DFT (PBEsol) gives the (102) surface of tetragonal HfCuSi2 (P4/nmm) an E_vac − E_F of 4.5 eV.
r2SCAN meta-GGA gives the (0001) surface of trigonal Sc4Zr3Ge2N10 (P-3m1) an E_vac − E_F of 5.0 eV.
r2SCAN meta-GGA predicts that the (10-11) surface of TaN (P-62m) has an E_vac − E_F of 4.0 eV. In the lab, TaN (phase not stated) shows a work function of 4.3 eV (film, approximate, gate metal).
r2SCAN+rVV10 gives the (152) surface of orthorhombic CsCuScTe3 (Cmcm) an E_vac − E_F of 3.8 eV.
r2SCAN meta-GGA predicts that the (0001) surface of rhombohedral Sc2HfB4O (R-3m) has an E_vac − E_F of 4.2 eV.
r2SCAN meta-GGA gives the (111) surface of tetragonal LiInGa2 (P4/mmm) an E_vac − E_F of 4.0 eV.
r2SCAN meta-GGA predicts that the (10-14) surface of LuZrBi2 (R-3m) has an E_vac − E_F of 3.6 eV.
r2SCAN meta-GGA gives the (150) surface of ScGe2 (Cmcm) an E_vac − E_F of 4.3 eV.
r2SCAN meta-GGA gives the (10-10) surface of hexagonal ScMoN2 (P63/mmc) an E_vac − E_F of 3.7 eV.
r2SCAN meta-GGA gives the (101) surface of MnCo2Ga4 (P4/mmm) an E_vac − E_F of 4.3 eV.
r2SCAN meta-GGA predicts that the (112) surface of tetragonal CaZn2In2 (I4/mmm) has an E_vac − E_F of 3.9 eV.
r2SCAN meta-GGA predicts that the (110) surface of MgAgAl (Cmcm) (another cut) has an E_vac − E_F of 4.3 eV.